Computed values

Calculations on rhombohedral germanium selenide with DFT-HSE06 yield an assured HSE06 hole DOS effective mass of 1.42 m0.